Computed values

formula, system, functional, remark, isotropic part of the nitrogen-14 hyperfine tensor [MHz], axial part b of the ¹⁴N hyperfine interaction (A∥ = a_iso + 2b) [MHz], ¹⁴N nuclear quadrupole coupling constant [MHz], spin density integrated over the atom's Voronoi cell [electrons]
β-Si3N4, "O interstitial (O_i), charge -1, spin 1/2, about Cs symmetry, nucleus: N with 3 Si at 1.74 to 1.75 Å, 2.5 Å from the atom with the most spin", DD-PBE0 on HSE06 geometries, this charge is never the stable one, 6.16, 3.68, -2.37, 0.060